Relaxed structures from a DFT study of Si2H6 adsorbed on GaN(0001), with OH on three in four of the top Ga atoms and H2O on the rest

They can include metastable forms and reference structures, such as a clean host or a free molecule. Learned potentials proposed many of the starting structures, and made any amorphous part.

A slab (Ga48H30N48O12Si2), relaxed in r2SCAN+rVV10 with the first 57 atoms held:
140
Lattice="11.0056 0 0 -5.5028 9.5311 0 0 0 33" pbc="T T F"
H 1.828 0.011 5
H -0.904 1.588 5.001
H 1.827 3.166 5.001
H 7.331 3.188 5
H 4.599 4.765 5.001
H 7.33 6.343 5
H 1.828 6.365 5.001
H -0.904 7.942 5.001
H 1.827 9.52 5.001
N 7.339 0.003 6.021
N 4.586 1.588 5.954
N 10.085 1.588 6.021
N 1.836 3.18 6.021
N 7.339 3.174 6.02
N -0.917 4.766 5.954
N 4.582 4.765 6.021
N -3.667 6.357 6.02
N 1.836 6.351 6.021
N -0.921 7.942 6.021
N 4.586 7.942 5.954
N -3.667 9.528 6.02
Ga 3.708 0.068 6.604
Ga 0.917 1.588 6.64
Ga 6.341 1.589 6.604
Ga 3.708 3.109 6.604
Ga -1.795 3.245 6.604
Ga 0.839 4.766 6.604
Ga 6.42 4.765 6.64
Ga -1.795 6.286 6.604
Ga 3.708 6.422 6.604
Ga 0.917 7.942 6.64
Ga 6.342 7.943 6.604
Ga 3.708 9.463 6.603
N 3.668 0 8.56
N 9.171 0 8.56
N 0.917 1.589 8.56
N 6.42 1.589 8.56
N -1.834 3.177 8.56
N 3.668 3.177 8.56
N 0.917 4.766 8.56
N 6.42 4.766 8.56
N -1.834 6.354 8.56
N 3.668 6.354 8.56
N -4.586 7.943 8.56
N 0.917 7.943 8.56
Ga 1.834 0 9.198
Ga 7.337 0 9.198
Ga -0.917 1.589 9.198
Ga 4.586 1.589 9.198
Ga 1.834 3.177 9.198
Ga 7.337 3.177 9.198
Ga -0.917 4.766 9.198
Ga 4.586 4.766 9.198
Ga -3.668 6.354 9.198
Ga 1.834 6.354 9.198
Ga -0.917 7.943 9.198
Ga 4.586 7.943 9.198
N -0.912 1.602 11.132
N 1.836 3.173 11.143
N 7.336 3.163 11.144
N -0.916 4.774 11.141
N 4.586 4.769 11.142
N 7.338 6.34 11.132
N 1.828 6.357 11.142
N -0.912 7.942 11.145
N 4.585 7.955 11.135
N -3.665 9.526 11.132
N 4.589 1.591 11.155
N 1.824 9.528 11.15
Ga 9.168 0.021 11.771
Ga 0.919 1.576 11.778
Ga 6.418 1.582 11.826
Ga -1.832 3.19 11.792
Ga 3.671 3.178 11.786
Ga 0.913 4.764 11.787
Ga 6.427 4.752 11.783
Ga -1.838 6.357 11.799
Ga 3.665 6.368 11.765
Ga -4.579 7.932 11.766
Ga 0.914 7.939 11.817
Ga -1.834 9.528 11.794
N 9.181 0.04 13.704
N 0.931 1.568 13.71
N -1.83 3.201 13.726
N 6.42 4.734 13.717
N 0.92 4.755 13.735
N -1.853 6.357 13.739
N 3.676 6.388 13.71
N 6.424 7.92 13.698
N -1.842 9.528 13.731
N 6.413 1.57 13.801
N 3.67 3.198 13.754
N 0.917 7.923 13.771
Ga 1.823 3.163 14.305
Ga 4.598 4.792 14.286
Ga 4.599 7.981 14.267
Ga -0.901 1.623 14.363
Ga 4.561 1.579 14.396
Ga 7.356 3.166 14.405
Ga -0.919 4.78 14.397
Ga 1.849 6.336 14.39
Ga 7.321 6.338 14.378
Ga -0.936 7.943 14.398
Ga -3.672 9.508 14.372
Ga 1.859 9.506 14.404
O 4.225 1.678 16.211
O -0.635 1.813 16.17
O 1.879 2.865 16.226
O 7.626 3.291 16.221
O -0.724 5.099 16.197
O 4.604 5.071 16.201
O 2.196 6.104 16.186
O 6.962 6.258 16.195
O -1.026 8.064 16.227
O 4.66 8.236 16.186
O -3.963 9.382 16.191
O 2.264 9.38 16.199
H 2.71 2.313 16.412
H 3.732 5.532 16.423
H 5.417 5.643 16.393
H 3.83 8.757 16.415
H 5.512 8.754 16.385
H 1.052 2.366 16.47
H 4.299 0.805 16.623
H 9.546 2.092 16.593
H 7.437 5.495 16.562
H 1.447 5.674 16.623
H -0.974 7.152 16.561
H -3.354 8.731 16.569
H 6.932 2.862 16.734
H -1.208 4.465 16.736
H 1.611 8.874 16.7
H 5.533 0.409 18.511
H 1.036 7.75 18.463
H -2.049 6.349 18.567
H -3.076 8.527 18.763
Si 0.084 8.624 19.2
Si -2.035 7.628 19.321
H 0.639 8.849 20.561
H -2.388 7.334 20.735

A slab (Ga48H30N48O12Si2), relaxed in r2SCAN+rVV10 with the first 57 atoms held:
140
Lattice="11.0056 0 0 -5.5028 9.5311 0 0 0 33" pbc="T T F"
H 1.828 0.011 5
H -0.904 1.588 5.001
H 1.827 3.166 5.001
H 7.331 3.188 5
H 4.599 4.765 5.001
H 7.33 6.343 5
H 1.828 6.365 5.001
H -0.904 7.942 5.001
H 1.827 9.52 5.001
N 7.339 0.003 6.021
N 4.586 1.588 5.954
N 10.085 1.588 6.021
N 1.836 3.18 6.021
N 7.339 3.174 6.02
N -0.917 4.766 5.954
N 4.582 4.765 6.021
N -3.667 6.357 6.02
N 1.836 6.351 6.021
N -0.921 7.942 6.021
N 4.586 7.942 5.954
N -3.667 9.528 6.02
Ga 3.708 0.068 6.604
Ga 0.917 1.588 6.64
Ga 6.341 1.589 6.604
Ga 3.708 3.109 6.604
Ga -1.795 3.245 6.604
Ga 0.839 4.766 6.604
Ga 6.42 4.765 6.64
Ga -1.795 6.286 6.604
Ga 3.708 6.422 6.604
Ga 0.917 7.942 6.64
Ga 6.342 7.943 6.604
Ga 3.708 9.463 6.603
N 3.668 0 8.56
N 9.171 0 8.56
N 0.917 1.589 8.56
N 6.42 1.589 8.56
N -1.834 3.177 8.56
N 3.668 3.177 8.56
N 0.917 4.766 8.56
N 6.42 4.766 8.56
N -1.834 6.354 8.56
N 3.668 6.354 8.56
N -4.586 7.943 8.56
N 0.917 7.943 8.56
Ga 1.834 0 9.198
Ga 7.337 0 9.198
Ga -0.917 1.589 9.198
Ga 4.586 1.589 9.198
Ga 1.834 3.177 9.198
Ga 7.337 3.177 9.198
Ga -0.917 4.766 9.198
Ga 4.586 4.766 9.198
Ga -3.668 6.354 9.198
Ga 1.834 6.354 9.198
Ga -0.917 7.943 9.198
Ga 4.586 7.943 9.198
N -0.913 1.603 11.132
N 1.836 3.173 11.142
N 7.336 3.165 11.145
N -0.917 4.775 11.142
N 4.586 4.77 11.142
N 7.339 6.341 11.133
N 1.828 6.357 11.141
N -0.913 7.941 11.145
N 4.586 7.955 11.136
N -3.667 9.525 11.131
N 1.824 9.528 11.15
N 4.59 1.591 11.152
Ga 9.168 0.022 11.772
Ga 0.918 1.576 11.777
Ga 6.418 1.583 11.824
Ga -1.831 3.191 11.793
Ga 3.671 3.178 11.784
Ga 0.914 4.764 11.786
Ga 6.426 4.755 11.783
Ga -1.838 6.358 11.805
Ga 3.664 6.369 11.764
Ga -4.578 7.931 11.769
Ga 0.914 7.939 11.816
Ga -1.835 9.529 11.789
N 3.661 0 13.72
N 9.179 0.042 13.706
N 0.93 1.567 13.708
N -1.828 3.204 13.73
N 3.67 3.197 13.749
N 6.418 4.738 13.717
N 0.923 4.754 13.731
N -1.854 6.359 13.749
N 3.676 6.389 13.709
N 6.425 7.919 13.703
N 6.413 1.57 13.797
N 0.917 7.923 13.769
Ga 1.825 3.162 14.303
Ga 4.595 4.792 14.283
Ga 4.598 7.983 14.264
Ga -0.899 1.624 14.366
Ga 4.561 1.579 14.395
Ga 7.354 3.166 14.393
Ga -0.912 4.782 14.404
Ga 1.847 6.337 14.386
Ga 7.318 6.339 14.393
Ga -0.936 7.947 14.398
Ga -3.667 9.51 14.367
Ga 1.857 9.507 14.405
O 4.232 1.66 16.21
O -0.616 1.793 16.173
O 1.887 2.862 16.221
O 7.605 3.331 16.211
O -0.644 5.084 16.193
O 4.545 5.056 16.201
O 2.176 6.101 16.188
O 6.993 6.195 16.215
O -1.014 8.197 16.212
O 4.666 8.232 16.185
O -3.947 9.371 16.187
O 2.246 9.381 16.203
H 2.714 2.304 16.408
H 3.654 5.512 16.404
H 5.331 5.631 16.43
H 5.523 8.739 16.39
H 3.845 8.754 16.428
H 1.054 2.37 16.463
H 7.334 5.319 16.477
H 4.298 0.767 16.584
H 9.593 2.135 16.602
H 1.423 5.651 16.601
H -3.28 8.782 16.571
H 6.945 2.858 16.732
H -0.936 7.341 16.657
H 1.567 8.895 16.686
H -1.264 4.611 16.758
H -2.611 4.809 18.51
H -4.688 8.341 18.637
H 5.267 6.167 18.834
H -1.567 6.966 18.779
Si -2.589 6.044 19.338
Si 6.308 7.066 19.392
H -2.155 5.659 20.706
H 5.941 7.368 20.801

A slab (Ga48H30N48O12Si2), relaxed in r2SCAN+rVV10 with the first 57 atoms held:
140
Lattice="11.0056 0 0 -5.5028 9.5311 0 0 0 33" pbc="T T F"
H 1.828 0.011 5
H -0.904 1.588 5.001
H 1.827 3.166 5.001
H 7.331 3.188 5
H 4.599 4.765 5.001
H 7.33 6.343 5
H 1.828 6.365 5.001
H -0.904 7.942 5.001
H 1.827 9.52 5.001
N 7.339 0.003 6.021
N 4.586 1.588 5.954
N 10.085 1.588 6.021
N 1.836 3.18 6.021
N 7.339 3.174 6.02
N -0.917 4.766 5.954
N 4.582 4.765 6.021
N -3.667 6.357 6.02
N 1.836 6.351 6.021
N -0.921 7.942 6.021
N 4.586 7.942 5.954
N -3.667 9.528 6.02
Ga 3.708 0.068 6.604
Ga 0.917 1.588 6.64
Ga 6.341 1.589 6.604
Ga 3.708 3.109 6.604
Ga -1.795 3.245 6.604
Ga 0.839 4.766 6.604
Ga 6.42 4.765 6.64
Ga -1.795 6.286 6.604
Ga 3.708 6.422 6.604
Ga 0.917 7.942 6.64
Ga 6.342 7.943 6.604
Ga 3.708 9.463 6.603
N 3.668 0 8.56
N 9.171 0 8.56
N 0.917 1.589 8.56
N 6.42 1.589 8.56
N -1.834 3.177 8.56
N 3.668 3.177 8.56
N 0.917 4.766 8.56
N 6.42 4.766 8.56
N -1.834 6.354 8.56
N 3.668 6.354 8.56
N -4.586 7.943 8.56
N 0.917 7.943 8.56
Ga 1.834 0 9.198
Ga 7.337 0 9.198
Ga -0.917 1.589 9.198
Ga 4.586 1.589 9.198
Ga 1.834 3.177 9.198
Ga 7.337 3.177 9.198
Ga -0.917 4.766 9.198
Ga 4.586 4.766 9.198
Ga -3.668 6.354 9.198
Ga 1.834 6.354 9.198
Ga -0.917 7.943 9.198
Ga 4.586 7.943 9.198
N -0.913 1.602 11.132
N 1.836 3.172 11.142
N 7.336 3.164 11.145
N -0.917 4.775 11.142
N 4.586 4.769 11.142
N 7.339 6.341 11.134
N 1.828 6.357 11.141
N -0.913 7.941 11.145
N 4.586 7.955 11.136
N -3.667 9.525 11.131
N 4.59 1.591 11.153
N 1.824 9.528 11.15
Ga 9.168 0.021 11.772
Ga 0.918 1.576 11.777
Ga 6.418 1.583 11.825
Ga -1.831 3.19 11.793
Ga 3.671 3.177 11.784
Ga 0.914 4.764 11.785
Ga 6.426 4.754 11.783
Ga -1.838 6.358 11.806
Ga 3.664 6.369 11.764
Ga -4.578 7.931 11.769
Ga 0.914 7.938 11.816
Ga -1.835 9.528 11.79
N 9.179 0.04 13.706
N 0.93 1.566 13.708
N -1.829 3.201 13.73
N 3.669 3.195 13.749
N 6.418 4.737 13.718
N 0.923 4.753 13.73
N 3.675 6.389 13.709
N 6.425 7.918 13.703
N -1.842 9.529 13.722
N 6.413 1.571 13.801
N -1.854 6.359 13.751
N 0.917 7.922 13.768
Ga 1.824 3.161 14.303
Ga 4.594 4.79 14.28
Ga 4.598 7.982 14.265
Ga -0.9 1.622 14.366
Ga 4.56 1.578 14.396
Ga 7.355 3.167 14.397
Ga -0.913 4.779 14.401
Ga 1.846 6.336 14.385
Ga 7.317 6.339 14.393
Ga -0.934 7.945 14.4
Ga -3.668 9.509 14.368
Ga 1.857 9.505 14.406
O 4.229 1.662 16.212
O -0.62 1.788 16.173
O 1.887 2.863 16.222
O 7.614 3.339 16.216
O -0.644 5.066 16.192
O 4.528 5.05 16.196
O 2.172 6.093 16.187
O 6.989 6.191 16.214
O -0.999 8.203 16.214
O 4.671 8.229 16.187
O -3.956 9.37 16.188
O 2.247 9.376 16.203
H 2.716 2.306 16.409
H 3.632 5.506 16.395
H 5.31 5.626 16.431
H 3.85 8.75 16.431
H 5.53 8.736 16.388
H 1.055 2.369 16.465
H 7.336 5.316 16.472
H 4.299 0.77 16.589
H 9.586 2.121 16.603
H 1.422 5.635 16.598
H -3.286 8.789 16.58
H 6.94 2.892 16.741
H -1.264 4.579 16.745
H -0.94 7.35 16.668
H 1.563 8.9 16.687
H -1.812 6.262 18.47
H 5.091 6.688 18.697
H -2.944 8.385 18.671
H 6.261 4.582 18.753
Si -2.791 7.038 19.274
Si 6.157 5.922 19.389
H -2.22 7.212 20.635
H 5.748 5.726 20.804

A slab (Ga48H30N48O12Si2), relaxed in r2SCAN+rVV10 with the first 57 atoms held:
140
Lattice="11.0056 0 0 -5.5028 9.5311 0 0 0 33" pbc="T T F"
H 1.828 0.011 5
H -0.904 1.588 5.001
H 1.827 3.166 5.001
H 7.331 3.188 5
H 4.599 4.765 5.001
H 7.33 6.343 5
H 1.828 6.365 5.001
H -0.904 7.942 5.001
H 1.827 9.52 5.001
N 7.339 0.003 6.021
N 4.586 1.588 5.954
N 10.085 1.588 6.021
N 1.836 3.18 6.021
N 7.339 3.174 6.02
N -0.917 4.766 5.954
N 4.582 4.765 6.021
N -3.667 6.357 6.02
N 1.836 6.351 6.021
N -0.921 7.942 6.021
N 4.586 7.942 5.954
N -3.667 9.528 6.02
Ga 3.708 0.068 6.604
Ga 0.917 1.588 6.64
Ga 6.341 1.589 6.604
Ga 3.708 3.109 6.604
Ga -1.795 3.245 6.604
Ga 0.839 4.766 6.604
Ga 6.42 4.765 6.64
Ga -1.795 6.286 6.604
Ga 3.708 6.422 6.604
Ga 0.917 7.942 6.64
Ga 6.342 7.943 6.604
Ga 3.708 9.463 6.603
N 3.668 0 8.56
N 9.171 0 8.56
N 0.917 1.589 8.56
N 6.42 1.589 8.56
N -1.834 3.177 8.56
N 3.668 3.177 8.56
N 0.917 4.766 8.56
N 6.42 4.766 8.56
N -1.834 6.354 8.56
N 3.668 6.354 8.56
N -4.586 7.943 8.56
N 0.917 7.943 8.56
Ga 1.834 0 9.198
Ga 7.337 0 9.198
Ga -0.917 1.589 9.198
Ga 4.586 1.589 9.198
Ga 1.834 3.177 9.198
Ga 7.337 3.177 9.198
Ga -0.917 4.766 9.198
Ga 4.586 4.766 9.198
Ga -3.668 6.354 9.198
Ga 1.834 6.354 9.198
Ga -0.917 7.943 9.198
Ga 4.586 7.943 9.198
N -0.913 1.601 11.132
N 1.836 3.173 11.143
N 7.336 3.163 11.144
N -0.916 4.775 11.141
N 4.586 4.769 11.143
N 7.338 6.341 11.133
N 1.828 6.357 11.142
N -0.913 7.942 11.145
N 4.585 7.955 11.135
N -3.666 9.525 11.13
N 4.59 1.592 11.154
N 1.823 9.528 11.151
Ga 9.168 0.021 11.772
Ga 0.919 1.575 11.778
Ga 6.418 1.583 11.826
Ga -1.831 3.19 11.791
Ga 3.671 3.178 11.787
Ga 0.913 4.764 11.787
Ga 6.428 4.753 11.782
Ga -1.837 6.357 11.802
Ga 3.664 6.369 11.764
Ga -4.579 7.931 11.768
Ga 0.914 7.939 11.818
Ga -1.835 9.529 11.79
N 3.659 0 13.723
N 9.178 0.04 13.706
N 0.931 1.566 13.709
N -1.827 3.202 13.726
N 6.42 4.734 13.716
N 0.921 4.754 13.734
N -1.853 6.358 13.745
N 3.675 6.389 13.708
N 6.424 7.919 13.7
N 6.413 1.572 13.801
N 3.67 3.198 13.756
N 0.917 7.922 13.771
Ga 1.823 3.162 14.304
Ga 4.597 4.794 14.28
Ga 4.598 7.982 14.267
Ga -0.901 1.622 14.362
Ga 4.561 1.58 14.398
Ga 7.359 3.167 14.401
Ga -0.917 4.78 14.403
Ga 1.848 6.335 14.391
Ga 7.32 6.338 14.384
Ga -0.937 7.945 14.395
Ga -3.669 9.507 14.372
Ga 1.856 9.507 14.407
O 4.228 1.62 16.22
O -0.625 1.801 16.17
O 1.86 2.856 16.225
O 7.649 3.313 16.214
O -0.701 5.082 16.199
O 4.59 5.073 16.193
O 2.189 6.09 16.187
O 6.97 6.231 16.2
O -1.032 8.187 16.209
O 4.668 8.231 16.188
O -3.958 9.372 16.193
O 2.26 9.387 16.2
H 2.671 2.288 16.422
H 3.71 5.527 16.413
H 5.4 5.643 16.396
H 5.526 8.741 16.386
H 3.845 8.751 16.428
H 4.249 0.7 16.537
H 1.017 2.371 16.458
H 7.401 5.424 16.528
H 9.565 2.098 16.596
H 1.443 5.641 16.611
H -3.316 8.754 16.572
H -1.24 4.485 16.73
H -0.966 7.331 16.657
H 1.565 8.957 16.712
H 6.963 2.9 16.751
H 5.876 3.612 18.471
H 5.936 0.232 18.607
H 3.465 3.581 18.629
H 3.536 0.169 18.815
Si 4.721 3.1 19.254
Si 4.779 0.759 19.376
H 4.818 3.684 20.617
H 4.917 0.305 20.784

A slab (Ga48H30N48O12Si2), relaxed in r2SCAN+rVV10 with the first 57 atoms held:
140
Lattice="11.0056 0 0 -5.5028 9.5311 0 0 0 33" pbc="T T F"
H 1.828 0.011 5
H -0.904 1.588 5.001
H 1.827 3.166 5.001
H 7.331 3.188 5
H 4.599 4.765 5.001
H 7.33 6.343 5
H 1.828 6.365 5.001
H -0.904 7.942 5.001
H 1.827 9.52 5.001
N 7.339 0.003 6.021
N 4.586 1.588 5.954
N 10.085 1.588 6.021
N 1.836 3.18 6.021
N 7.339 3.174 6.02
N -0.917 4.766 5.954
N 4.582 4.765 6.021
N -3.667 6.357 6.02
N 1.836 6.351 6.021
N -0.921 7.942 6.021
N 4.586 7.942 5.954
N -3.667 9.528 6.02
Ga 3.708 0.068 6.604
Ga 0.917 1.588 6.64
Ga 6.341 1.589 6.604
Ga 3.708 3.109 6.604
Ga -1.795 3.245 6.604
Ga 0.839 4.766 6.604
Ga 6.42 4.765 6.64
Ga -1.795 6.286 6.604
Ga 3.708 6.422 6.604
Ga 0.917 7.942 6.64
Ga 6.342 7.943 6.604
Ga 3.708 9.463 6.603
N 3.668 0 8.56
N 9.171 0 8.56
N 0.917 1.589 8.56
N 6.42 1.589 8.56
N -1.834 3.177 8.56
N 3.668 3.177 8.56
N 0.917 4.766 8.56
N 6.42 4.766 8.56
N -1.834 6.354 8.56
N 3.668 6.354 8.56
N -4.586 7.943 8.56
N 0.917 7.943 8.56
Ga 1.834 0 9.198
Ga 7.337 0 9.198
Ga -0.917 1.589 9.198
Ga 4.586 1.589 9.198
Ga 1.834 3.177 9.198
Ga 7.337 3.177 9.198
Ga -0.917 4.766 9.198
Ga 4.586 4.766 9.198
Ga -3.668 6.354 9.198
Ga 1.834 6.354 9.198
Ga -0.917 7.943 9.198
Ga 4.586 7.943 9.198
N 1.835 0 11.132
N 4.592 1.585 11.149
N 10.082 1.593 11.139
N 1.836 3.167 11.138
N 7.334 3.171 11.147
N -0.913 4.759 11.135
N 4.584 4.77 11.148
N -3.663 6.343 11.139
N 1.828 6.367 11.145
N -0.906 7.949 11.139
N 4.578 7.954 11.142
N 7.331 0 11.15
Ga 6.419 7.942 11.748
Ga 9.15 0.016 11.827
Ga 0.905 1.577 11.774
Ga 6.425 1.575 11.849
Ga 3.673 3.167 11.772
Ga 9.167 3.179 11.796
Ga 0.92 4.765 11.765
Ga 6.422 4.753 11.774
Ga -1.811 6.355 11.765
Ga 3.659 6.371 11.767
Ga -1.831 9.528 11.785
Ga 0.921 7.963 11.852
N 0.92 1.571 13.711
N 3.666 3.191 13.735
N 9.161 3.187 13.745
N 0.928 4.743 13.704
N 6.409 4.771 13.74
N -1.816 6.342 13.702
N 3.665 6.38 13.734
N -4.574 7.927 13.69
N -1.841 9.524 13.73
N 9.182 0.019 13.764
N 6.407 1.601 13.79
N 0.906 7.935 13.797
Ga -3.646 6.354 14.233
Ga 1.826 3.159 14.278
Ga 4.577 4.779 14.265
Ga 1.815 6.353 14.337
Ga 4.593 7.979 14.279
Ga -3.667 9.524 14.343
Ga 4.588 1.58 14.374
Ga 10.085 1.593 14.378
Ga 7.331 3.159 14.389
Ga -0.904 4.761 14.371
Ga -0.917 7.943 14.376
Ga 7.346 0.014 14.864
O 4.169 1.73 16.179
O -0.563 1.892 16.176
O 1.91 2.871 16.205
O 7.338 3.603 16.201
O -0.671 4.892 16.2
O 4.333 4.934 16.233
O 1.965 5.973 16.186
O -3.448 6.195 16.18
O -1.363 7.895 16.203
O 5.028 7.904 16.175
O -3.885 9.294 16.187
H 7.627 5.2 16.338
H 5.898 8.476 16.344
H 1.104 2.337 16.444
H 2.772 2.327 16.367
H 3.367 5.255 16.357
H 1.148 5.488 16.438
H -2.578 6.643 16.39
H -3.075 8.896 16.544
H -0.736 3.992 16.555
H 4.897 5.623 16.621
H 4.423 0.952 16.687
H 9.791 1.545 16.795
H -0.626 7.621 16.761
H 4.321 7.999 16.873
H 2.539 7.008 17.268
Si 7.239 2.969 17.703
H 6.367 1.783 17.814
O 3.084 7.582 17.881
H 8.594 2.594 18.196
H 0.808 8.617 18.521
H 6.726 4.048 18.593
Si 2.216 8.47 18.97
H 8.364 0.263 19.107
H 2.223 7.794 20.291
